{"compound": "Cu(111) (clean) vs. a-SiO₂ (4.1 OH nm⁻²)", "system": "initial uptake of bis(tert-butylimido)bis(dimethylamido)molybdenum with no inhibitor, p_precursor = 10 Pa", "method": "transition-state theory on r2SCAN+rVV10 (no better than guessing on published processes)", "remark": "this method missed its lab check on sticking probabilities; first steps on ideal surfaces, not a film's selectivity; one patch of a glass that a learned potential made; the limits are for a further step that takes 1 s or no time; the slab has a lower form; this approach missed its lab check on selectivity; uptake on SiO2 may be too high", "lower limit of the common logarithm of the Cu(111)-to-SiO₂ uptake-rate ratio at 350 °C": -2.0, "upper limit of the log10 uptake-rate ratio Cu(111)/SiO₂ at 350 °C": -0.3}